Computed values

1. W substituting for Al at the Σ7 (321)[-111] symmetric tilt grain boundary in CsCl-type NiAl, one solute atom per 0.92 nm²: PBEsol (remark: not checked against measurements) segregation energy at the most stable site, relative to a substitutional site in bulk NiAl (negative = favorable segregation) -0.39 eV
2. Ti substituting for Ni at the coincidence interface of NiAl(110) with Ru(0001), one solute atom per 0.93 nm², matched at 8:15 surface cells, rotated by 30°, Ru strained by -0.2% and -2.2%: RPBE (remark: not checked against measurements; an idealized interface, with no sites tried inside the Ru) segregation energy at the most stable site, relative to a substitutional site in bulk NiAl (negative = favorable segregation) -1.73 eV
3. Co substituting for Al at the NiAl(110)/Ta-terminated WC-type TaN(0001) coincidence interface, one solute atom per 1.51 nm², matched at 13:20 surface cells, rotated by 16.1°, TaN strained by 1.5% and -0.6%: r2SCAN (remark: not checked against measurements; an idealized interface, with no sites tried inside the TaN) segregation energy at the most stable site, relative to a substitutional site in bulk NiAl (negative = favorable segregation) -0.82 eV
4. interfacial Cu replacing Al in the CSL-matched NiAl(110)/AlN(000-1) interface with N-terminated wurtzite AlN, substituting for Al 2.8 Å from the interface plane, one solute atom per 0.93 nm², matched at 8:11 surface cells, rotated by 12.4°, AlN strained by 3.7% and -2.7%: r2SCAN (remark: not checked against measurements; an idealized interface, with no sites tried inside the AlN) energy change on moving the solute from a substitutional site in bulk NiAl to the segregation site 0.08 eV